Simulation summary

Q: What does LDA give for a bilayer of PtSSe (S-Pt-Se from the bottom) on PtS2 in AbC CaB stacking (sites lettered from the bottom, anions in capitals, strained to a common lattice) (remark: not checked against measurements)?
A: The energy relative to AbC AbC stacking is 199.57 meV per unit cell, the interlayer spacing between the facing atomic planes is 3.562 Å and the electrostatic potential step (vacuum above minus below) is 665.4 mV.